DFT results

formula & space group & case & functional & remark & result \\
\hline
tetragonal Hg$_4$CI$_4$ & I4/mmm & - & r2SCAN & doubtful: it includes the strain energy of another functional's geometry & enthalpy of formation 0.4 eV/atom \\
monoclinic aluminum niobate (AlNbO$_4$) & P2$_1$/c & - & PBEsol & without LO-TO splitting & highest optical phonon frequency at Γ 730 cm⁻¹ \\
rhombohedral CoNiSi$_2$Sb$_2$ & R3m & - & MACE-MPA-0 (machine-learned potential) & - & bulk modulus B$_0$ 118 GPa \\
orthorhombic ordered In$_{0.5}$Ga$_{0.5}$Se & I222 & - & PET-MAD-S 1.6 (machine-learned potential) & - & volume 26 Å3/atom \\
Sn2PO4Cl & Ama2 & -0.8% biaxial strain in the (001) plane & PET-OMAD-S (machine-learned potential) & - & elastic strain energy 0.609 meV/atom; ⟨σ$_∥$⟩ (tension positive) -0.707 GPa \\
orthorhombic KThCuS$_3$ & Cmcm & - & SevenNet-0 (machine-learned potential) & - & volume 26 Å3/atom \\
hexagonal MgCo$_6$Ga$_6$ & P6/mmm & - & MACE-MPA-0 (machine-learned potential) & - & enthalpy of formation -0.2 eV/atom \\
tetragonal Ca$_2$Mn$_2$N & P4/mmm & (001) plane strained biaxially by +1% & r²SCAN+rVV10 & - & electronic density of states near the Fermi level (within about 0.4 eV) 0.647 states/eV per atom \\
trigonal Sc$_2$VN$_3$ & P$\bar{3}$m1 & - & PBE & - & electronic density of states near the Fermi level (within about 0.2 eV) 0.271 states/eV per atom \\
cubic perovskite cesium tin bromide & - & (110) plane strained biaxially by +1% & r2SCAN & - & hole effective mass (harmonic mean over directions) 0.070 m0; elastic strain energy 0.764 meV/atom; ⟨σ$_∥$⟩ (tension positive) 0.347 GPa \\
monoclinic ordered In$_{0.5}$Ga$_{0.5}$AlO$_3$ & Cm & (010) plane strained biaxially by -3% & PBEsol & - & elastic strain energy 19.91 meV/atom; ⟨σ$_∥$⟩ (tension positive) -9.857 GPa \\
orthorhombic ZrNbMn & Imma & +1.6% uniaxial deformation along [001], cell otherwise fixed & PBE & - & average nearest-neighbor distance ⟨d$_{NN}$⟩ 2.736 Å; minimum first-shell distance around Nb 2.628 Å; maximum first-shell Nb–neighbour separation r$_{max}$ 3.102 Å \\